Simulation summary

a photodiode's simulation (drift-diffusion from r²SCAN and HSE06, with an input set by hand) gives MgAl6O10 [Cm, #8] (wavelength: 193, thickness: 2000, diameter: 80, bias: 5, gap: HSE06, bands: semilocal, hole mobility: 3.9) (remark: with an input set by hand) a photodiode f_3dB of 0.88 GHz, a QE (λ = 193 nm) of 80 %, a bandwidth × quantum efficiency of 0.71 GHz and a J_sat of 278.3 A/cm².
a photodiode's simulation (drift-diffusion, with HSE06's gap and AMSET on r²SCAN's bands) predicts that Hg3WO6 [P-1, #2] has a photodiode f_3dB of 0.75 GHz, a bandwidth × quantum efficiency of 0.75 GHz, a J_sat of 81.2 A/cm² and a QE (λ = 355 nm) of 100 %.